Computed values

At the rev-vdW-DF2 level, an ordered monolayer of the alcohol C10H5F17O (R-OH → RO* + H*, R = 1H,1H,2H,2H-perfluorodecyl, H* on a surface anion) on bare tetragonal SrTiO3(001), SrO-ended (2.2 × 10¹⁴ molecules/cm², 2 per cell) (remark: this kind of calculation missed its lab check; such tilts were far too large) shows an average tail tilt angle from the surface normal of 55.5 degrees. At the rev-vdW-DF2 level, an ordered monolayer of the sulfonic acid C6H6O3S (R-SO3H → RSO3* + H*, R = phenyl, H* on a surface anion) on bare monoclinic ZrO2(001) (2.48 molecules per nm², 2 per cell) (remark: this kind of calculation missed its lab check; such tilts were far too large; includes a rearrangement of the surface) shows an average tail tilt angle from the surface normal of 53.5 degrees. At the rev-vdW-DF2 level, an ordered monolayer of the thiol C7H8S (R-SH → RS* + ½ H2, R = benzyl) on pristine Ag(111) (4.63 × 10¹⁴ molecules/cm², 2 per cell) (remark: this kind of calculation missed its lab check; without the metal adatoms that real thiolates bind; such tilts were far too large) shows an average tail tilt angle from the surface normal of 15.5 degrees. According to rev-vdW-DF2, an ordered monolayer of the amine C12H27N (R-NH2 → RNH2*, R = dodecyl) on bare (001) face of tetragonal W2N adopting the β-Mo2N structure (3.64 × 10¹⁴ molecules/cm², 2 per cell) (remark: this kind of calculation missed its lab check; such tilts were far too large) has an average tail tilt angle from the surface normal of 50 degrees. At the rev-vdW-DF2 level, an ordered monolayer of the alcohol C10H5F17O (R-OH → RO* + ½ H2, R = 1H,1H,2H,2H-perfluorodecyl) on bare Co(0001) (3.81 molecules per nm², 2 per cell) (remark: this kind of calculation missed its lab check; such tilts were far too large) shows an average tail tilt angle from the surface normal of 27 degrees. At the rev-vdW-DF2 level, an ordered monolayer of the phosphonic acid C6H2F5O3P (R-PO(OH)2 → RPO3H* + ½ H2, R = pentafluorophenyl) on pristine Au(111) (3.92 × 10¹⁴ molecules/cm², 2 per cell) (remark: this kind of calculation missed its lab check; such tilts were far too large; without the herringbone reconstruction) shows an average tail tilt angle from the surface normal of 12.5 degrees. According to rev-vdW-DF2, an ordered monolayer of the amine C4H11N (R-NH2 → RNH2*, R = butyl) on pristine (110) surface of rutile GeO2 (3.74 × 10¹⁴ molecules/cm², 2 per cell) (remark: this kind of calculation missed its lab check; sensitive to the slab's thickness; such tilts were far too large) has an average tail tilt angle from the surface normal of 50 degrees.